Compound & System & Theory & Maximum force opposing ejection of the H atom [eV/Å] & Upward shift of the hydrogen atom where the force is largest [angstrom] & off-normal flight angle at the point of H escape [°] & Kinetic energy of H parallel to the surface at the moment of escape [eV] & Kinetic energy in the slab upon escape of the hydrogen atom [eV] & Displacement of the most displaced slab atom as the hydrogen atom clears the surface [angstrom] \\
\hline
(2×1)-reconstructed germanium (100) surface with one hydrogen atom bonded to each dimer atom & recoil ejection of H from the surface, one trajectory with 3.311 eV imparted along the outward normal to the topmost atom, H, held to the surface by 1 H-Ge bond, 1.28 nm² surface cell at 0 K & r²SCAN molecular dynamics & 2.62 & 0.53 & 26 & 0.04 & 0.02 & 0.03 \\